Task: estimate the r2SCAN+rVV10 result for the reaction Al-O + NH3 → Al-NH2 + H-O of one molecule with one Al-O bond in amorphous LaAlO3 (at one 1.78 Å bond picked for a low transition state, with the attacked Al bonded to 4 O, and the leaving O to 2 Al and 2 La at angles of 99°, 109° and 136° to the bond) (remark: not checked against measurements; a learned potential made the glass; other bonds change too; the search is unsure in glasses with a metal; includes a lasting rearrangement of the glass).
Answer: energy of the molecule beside the bond before it reacts (relative to the free gas and the empty glass) 0.15 eV

Q: What does HSE06 on r2SCAN geometries give for a Zn atom (neighbours O at 1.88, 1.92, 1.97 and 2.10 Å; nearest metal Zn at 2.70 Å; 6.42 Å from the defect) at an O vacancy holding one H (charge 0; as H on metal; the missing O was bonded to 1 In and 2 Zn; nearest metals Zn at 1.6 Å, In at 2.1 Å, In at 2.5 Å, Ga at 3.0 Å and Zn at 3.0 Å) in amorphous 1:1:4 indium-gallium-zinc oxide (remark: a learned potential made the glass; this form is never the stable one in HSE06)?
A: The net s spin on the atom (in its PAW sphere) is 0.001 electrons, the net p spin on the atom (in its PAW sphere) is 0.002 electrons and the net d spin on the atom (in its PAW sphere) is 0.001 electrons.

Q: What does ωB97M-V/SMD//B3LYP-D4 give for the intermediate in the aqueous cleavage of the Al-N bond of AlF2(H2O)-NHAl(OH)2(H2O) (a cluster model of AlN) by H2O2 (keeping its O-O bond) (3 further explicit waters, etchant at 1 mol/L, a path on which the metal first binds the new group; at this point: with the bond whole and a new group other than water on the metal)?
A: The Al-N Wiberg bond order (bond to the leaving group) is 0.40, the intrinsic atomic orbital charge on the central Al is 1.49 e and the intrinsic atomic orbital charge on the leaving N is -1.05 e.

Task: estimate the binary-encounter-Bethe (BEB) theory on G0W0 levels//ωB97X-D3(BJ) result for gaseous Hf(NH2)2(NMe2) (name: diamido(dimethylamido)hafnium) (remark: not checked against measurements).
Answer: electron-impact ionization rate coefficient (Maxwellian electrons, kT = 2 eV) 2.2e-15 m³/s, electron-impact ionization rate coefficient (Maxwellian electrons, kT = 3 eV) 1e-14 m³/s, electron-impact ionization rate coefficient (Maxwellian electrons, kT = 5 eV) 4.3e-14 m³/s and electron-impact ionization rate coefficient (Maxwellian electrons, kT = 10 eV) 1.7e-13 m³/s

Q: What does RPBE ΔSCF on r2SCAN+rVV10 geometries give for a Cl atom (in CH3AlCl2; bonded to Al, and to Ti of the surface; one of 2 alike) of reacted AlMeCl2 (inserted into a surface bond) on pristine (001) facet of C54-type TiSi₂ (coverage 0.64 per nm²) (remark: its lab check passed, but had no case like this; the thin slab distorts; the surface is metastable, as it has a lower form; other products may be lower)?
A: The core-level Cl 2p3/2 binding energy (from the Fermi level, calibrated to one measured line) is 199.17 eV.

Task: estimate the HSE06 on r2SCAN geometries result for an O atom (bonded to 1 In, 1 Ga and 1 Zn at 1.85 to 2.24 Å) in amorphous 1:3:6 indium-gallium-zinc oxide (defect-free, quenched sample 6) (remark: such values missed their lab check; a learned potential made the glass).
Answer: quadrupole coupling C_Q of ¹⁷O 5.72 MHz

Task: estimate the TASK result for Ga replacing Hf near the interface of an amorphous HfO₂ layer on amorphous InGaZnO₄ (1.7 Å into the amorphous HfO2 from interface 2, at a site bonded to 6 O) (remark: one site in one model; involves a charge at which the stack's own anions bond to each other; the same calculation in HSE06 missed its lab check).
Answer: transition level above valence band of amorphous InGaZnO4 (+1/-1) 0.88 eV

Q: What does rev-vdW-DF2 give for the reaction Zr(CH3)* → Zr* + CH3* on Al-terminated D023-ZrAl3(110) (remark: the saddle has no imaginary mode on a rigid slab)?
A: The Zr-C distance in the transition state (breaking bond) is 4.23 Å, the net Bader charge on the adsorbate in the transition state is -0.19 e and the zero-point correction to the forward barrier is 0.05 eV.